DFT results

Compound  Space group  System  Method  Result
MnMgC2O6  R-3, rhombohedral  -  HSE06  volume 9.8 Å³ per atom
Sc2HfLi  P4/mmm, tetragonal  -  PBEsol  bulk elastic modulus 41 GPa
ordered Zr0.5Ti0.5  P-6m2, hexagonal  (1+1) SL  PBEsol  product of resistivity and electron mean free path along the c direction 14.09 10⁻¹⁶ Ω m²
copper gallium diselenide  P3m1, trigonal  -  PBEsol  density of states within about 0.2 eV of the Fermi energy 0.179 states/eV per atom; average electron speed at the Fermi level 2.711 10⁵ m/s